Calculated properties

We ran r2SCAN+U fit to orders on LiNiFeO3 [C2/m, #12] and found that its magnon bandwidth by the fit to orders is 146 meV, its Curie-Weiss temperature by the fit to orders is -383 K, its magnon speed by the fit to orders is 26.2 km/s and its mean-field Néel temperature by the fit to orders is 661 K.

When CsCoFeO4 [C2, #5] is calculated with r2SCAN+U fit to orders, the magnon bandwidth by the fit to orders is 251 meV, the Curie-Weiss temperature by the fit to orders is -2530 K, the magnon speed by the fit to orders is 63.5 km/s and the mean-field Néel temperature by the fit to orders is 2242 K.

We ran r2SCAN+U+rVV10 fit to orders on Tl4Fe3Cl12 [I4/mmm, #139] and found that its magnon bandwidth by the fit to orders is 71 meV, its Curie-Weiss temperature by the fit to orders is -669 K and its magnon speed by the fit to orders is 33.2 km/s.

When epsilon-FeO(OH) [Pmn21] is calculated with r2SCAN+U fit to orders, the magnon bandwidth by the fit to orders is 77 meV, the Curie-Weiss temperature by the fit to orders is -863 K, the magnon speed by the fit to orders is 28.3 km/s and the mean-field Néel temperature by the fit to orders is 717 K. When FeO(OH) (β, I4/m) is measured, the Curie-Weiss temperature is -640 K.